Simulation summary

When gaseous ZnH(NiPr2) (name: (diisopropylamido)hydridozinc) is calculated with ωB97X-D3(BJ), the Hirshfeld charge on the Zn atom is 0.40 e, the Hirshfeld charge on the lone H on the central Zn is -0.17 e and the Hirshfeld charge on the diisopropylamido ligand is -0.23 e.